DFT results

At the r²SCAN+rVV10 level, one Ga atom on free-standing monolayer h-BN with a 21.8° tilt boundary of pentagons and heptagons, with B-B bonds (where it lands from below) (remark: this method missed its lab check) shows a z coordinate relative to the sheet's mid-plane of -2.11 Å.

At the r²SCAN+rVV10 level, K adatom on a free-standing 1T-ZrS2 monolayer containing a single top-layer S vacancy (TS for passing through the sheet) shows a z coordinate relative to the sheet's mid-plane of -0.83 Å, a q_Bader(K) of 0.79 e, a r_min(K–S) of 2.80 Å, a r_min(K–Zr) of 3.60 Å and an energy penalty for distorting the sheet of 3.94 eV.

According to r²SCAN+rVV10, lone Co atom on a substrate-free h-BN monolayer having a single vacancy at an N site (adsorption from the upper side, relaxed) (remark: this method missed its lab check) has a z coordinate relative to the sheet's mid-plane of 1.27 Å.

According to r²SCAN+rVV10, Bi single atom on defective free-standing 1H-WSe2 monolayer with one missing W atom (TS for passing through the sheet) has a z coordinate relative to the sheet's mid-plane of -1.74 Å, a q_Bader(Bi) of 0.77 e, a Hirshfeld magnetic moment of Bi of 0.60 μB, a total magnetic moment of 1 μB, a r_min(Bi–Se) of 2.60 Å and an energy penalty for distorting the sheet of 2.24 eV.

According to r²SCAN+rVV10, Hf/1H-WS2 monolayer with one upper-face S monovacancy (one Hf atom, no substrate) (TS for passing through the sheet) has a z coordinate relative to the sheet's mid-plane of -0.64 Å, a q_Bader(Hf) of 1.60 e, a Hirshfeld magnetic moment of Hf of 0.00 μB, a total magnetic moment of 0 μB, a r_min(Hf–S) of 2.31 Å and a r_min(Hf–W) of 2.55 Å.

At the r²SCAN+rVV10 level, one Rh atom on free-standing monolayer 1H-MoS2 with a vacancy of one Mo and three of its S neighbours (cut from the upper face) (at the transition state for passing through) (remark: the top is a crossing of two electronic states) shows a z coordinate relative to the sheet's mid-plane of -0.18 Å, a q_Bader(Rh) of 0.00 e, a Hirshfeld magnetic moment of Rh of 0.41 μB, a total magnetic moment of 3 μB, a r_min(Rh–S) of 2.28 Å and a r_min(Rh–Mo) of 3.09 Å.

At the r²SCAN+rVV10 level, one Co atom on free-standing monolayer 1T-ZrS2 with one S vacancy in the upper face (where it lands from below) (remark: this method missed its lab check) shows a z coordinate relative to the sheet's mid-plane of -1.36 Å.

According to r²SCAN+rVV10, Mo single atom + 21.8° 5/7 tilt GB (B-B bonds) in free-standing h-BN monolayer (TS for passing through the sheet) has a z coordinate relative to the sheet's mid-plane of 0.24 Å, a q_Bader(Mo) of 0.76 e, a Hirshfeld magnetic moment of Mo of 1.41 μB, a total magnetic moment of 2 μB, a r_min(Mo–N) of 1.94 Å and a r_min(Mo–B) of 1.94 Å.

According to r²SCAN+rVV10, one Mg atom on a free-standing InSe monolayer missing one Se atom from its upper face (at the site of strongest binding) (remark: a lower state that displaces an atom of the sheet isn't counted) has a z coordinate relative to the sheet's mid-plane of -3.22 Å, a q_Bader(Mg) of 1.63 e, a Hirshfeld magnetic moment of Mg of 0.00 μB, a total magnetic moment of 0 μB and a r_min(Mg–Se) of 2.45 Å.

At the r²SCAN+rVV10 level, one K atom on free-standing monolayer 1H-WSe2 with one Se vacancy in the upper face (at the transition state for passing through) shows a z coordinate relative to the sheet's mid-plane of -1.14 Å, a q_Bader(K) of 0.63 e, a Hirshfeld magnetic moment of K of 0.04 μB, a total magnetic moment of 1 μB, a r_min(K–Se) of 2.60 Å and a r_min(K–W) of 2.66 Å.

According to r²SCAN+rVV10, individual Al atom on a free-standing 1H-MoTe2 monolayer in which O occupies one Te site of the upper Te plane (TS for passing through the sheet) has a z coordinate relative to the sheet's mid-plane of -2.52 Å, a q_Bader(Al) of 1.63 e, a Hirshfeld magnetic moment of Al of 0.12 μB, a total magnetic moment of 1 μB, a r_min(Al–Te) of 2.51 Å and a r_min(Al–Mo) of 2.74 Å.

According to r²SCAN+rVV10, In single atom on defective free-standing 1H-WSe2 monolayer with a four-atom vacancy (1 W + 3 neighbouring Se) cut from the upper side (adsorption minimum, atom coming from beneath the sheet) (remark: this method missed its lab check) has a z coordinate relative to the sheet's mid-plane of -2.92 Å.

At the r²SCAN+rVV10 level, individual Sb atom on a free-standing 1H-MoS2 monolayer in which O occupies one S site of the upper S plane (TS for passing through the sheet) shows a z coordinate relative to the sheet's mid-plane of 0.95 Å, a q_Bader(Sb) of 0.89 e, a Hirshfeld magnetic moment of Sb of 0.12 μB, a total magnetic moment of 1 μB, a r_min(Sb–S) of 2.32 Å and a r_min(Sb–Mo) of 2.55 Å.

At the r²SCAN+rVV10 level, one Co atom on free-standing monolayer InSe with one Se vacancy in the upper face (where it lands from above) (remark: this method missed its lab check) shows a z coordinate relative to the sheet's mid-plane of 2.63 Å.